Simulation summary

AM05 predicts that La4Ag2InGa in R-3m has a D(E) averaged from about 0.2 eV below to about 0.2 eV above EF of 1.133 states/eV per atom.
PET-MAD-S 1.6 (machine-learned potential) gives Ir3RuO8 in Immm (+2% uniaxial strain along [100]) an average volume per atom of 11 A^3/atom.